Relaxed structures from a DFT study of cleavage through a sheet of Pt on Ru sites in the (0001) plane of Ru (P63/mmc); 3.95 Pt per nm² or 1 per 4 primitive cells of the plane, neutral cell, cut between atomic planes 2.13 Å apart

They can include metastable forms, forms that only their symmetry keeps from distorting, and reference structures, such as a clean host or a free molecule. Many lattices were held, and may come from another functional. Learned potentials proposed many of the starting structures, and made any amorphous part.

A slab (1 Pt and 31 Ru atoms), relaxed in r2SCAN with the first 8 atoms held:
32
Lattice="5.4084 0 0 2.7042 4.6838 0 0 0 27.4" pbc="T T F"
Ru 1.353 0.78 12.641
Ru 4.058 0.78 12.641
Ru 2.705 3.122 12.641
Ru 5.41 3.122 12.641
Ru 2.705 1.561 14.771
Ru 5.41 1.561 14.771
Ru 4.058 3.903 14.771
Ru 6.762 3.903 14.771
Ru 2.703 1.562 6.336
Ru 5.412 1.562 6.336
Ru 4.058 3.903 6.339
Ru 6.762 3.9 6.336
Ru 1.353 0.779 8.38
Ru 4.058 0.78 8.383
Ru 2.707 3.123 8.38
Ru 5.409 3.123 8.38
Ru 2.707 1.56 10.515
Ru 5.409 1.56 10.515
Ru 4.058 3.903 10.522
Ru 6.762 3.904 10.515
Ru 1.353 0.78 16.895
Ru 4.058 0.78 16.89
Ru 2.706 3.122 16.895
Ru 5.409 3.122 16.895
Ru 2.714 1.556 19.007
Ru 5.401 1.556 19.007
Ru 4.058 3.903 19.039
Ru 6.762 3.913 19.007
Ru 1.353 0.778 21.075
Ru 2.707 3.123 21.075
Ru 5.408 3.123 21.075
Pt 4.058 0.78 21.202

A periodic cell of the crystal with a sheet of the guest (PtRu31), relaxed in r2SCAN:
{"group": "P-6m2", "cell": {"a": 5.408, "c": 17.026}, "sites": [["Pt", "1c", "1/3", "2/3", 0], ["Ru", "1d", "1/3", "2/3", 0.5], ["Ru", "2g", 0, 0, 0.1255], ["Ru", "2g", 0, 0, 0.375], ["Ru", "2h", "1/3", "2/3", 0.251], ["Ru", "3j", 0.3344, 0.1672, 0], ["Ru", "3k", 0.3335, 0.1668, 0.5], ["Ru", "6n", 0.3335, 0.1668, 0.2505], ["Ru", "6n", 0.5002, 0.0005, 0.3754], ["Ru", "6n", 0.501, 0.002, 0.1274]]}
